MgZnSi2O6 [Cm]
functional: LDA
remark: doubtful: it includes the strain energy of another functional's geometry
energy of mixing from MgSiO3 and ZnSiO3 in the C2/m structure: 19.34 meV/atom